Calculated properties

Pnma Ni3B(011) on I-42m Cu2HgGeS4(110) by r2SCAN+rVV10 with HSE06 band edges (remark: this method failed a lab check: a barrier's change between two metals on one substrate) => electron barrier 0.486 eV, hole barrier 0.597 eV
Cmcm YSi(001) on I4/mmm Sr2ZnN2(001), fit 2 by r2SCAN+rVV10 with HSE06 band edges (remark: this method failed a lab check: a barrier's change between two metals on one substrate) => electron barrier 0.143 eV, hole barrier 1.48 eV